DFT results

## c-In2O3, complex of Mg replacing In and F replacing O, charge +1, spin 1/2, on the In site with 6 O at a mean 2.18 Å, about C1 symmetry, nucleus: In with 6 O at 2.14 to 2.19 Å, 2.19 Å from the atom with the most spin
PBEsol on HSE06 geometries results
quadrupole coupling eQVzz/h of ¹¹⁵In: -88.8 MHz
net spin on the atom (in its Voronoi cell): -0.007 electrons